First-principles data

compound & system & functional & remark & result \\
\hline
Fe interstitial at the abrupt Si(110)/SiO$_{2}$ interface & 1.59×10¹⁴ atoms/cm² & r²SCAN & a nearly equal site gives another shift; energies inside the insulator are largely the cost of charging the slab; an idealized interface; this method failed its lab check & ΔE (interstitial in Si bulk minus main interface site) -0.11 eV; energy change on moving from the main interface site to an interstitial site in the interface 0.00 eV; relative energy (O site in bulk-like SiO$_{2}$ vs. main interface site) 2.55 eV; energy of an interstitial in SiO$_{2}$ away from the interface, relative to the main interface site 2.75 eV \\
Zn in place of Ga at the interface of Pt(001) on GaN(0001) & 1.42×10¹⁴ per cm² & HSE & a lone dopant may differ; an idealized interface; the same calculation in r2SCAN failed its lab check on Si and Ge & relative energy (Ga site in bulk-like GaN vs. main interface site) 0.98 eV; energy difference (Ga site in the 3rd atomic plane of GaN minus main interface site) 0.34 eV; E(Ga site, 1st atomic layer of GaN) − E(main interface site) 0.00 eV \\
substitutional Ge at the SiO$_{2}$/Si(001) interface, Si site, rough interface model & 1.69×10¹⁴ atoms/cm² & r²SCAN & energies inside the oxide are probably several eV too high; an idealized interface; this method failed its lab check & relative energy (O site in bulk-like SiO$_{2}$ vs. main interface site) 3.28 eV \\
substitutional B on Ge or Si sites at the Ge/Si(110) interface & 1.59×10¹⁴ atoms/cm² & r²SCAN & - & energy for Ge-site substitution in the second atomic layer of Ge with respect to the main interfacial site 0.00 eV; substitutional impurity energy in the bulk of the germanium, referenced to the principal interfacial site -0.13 eV \\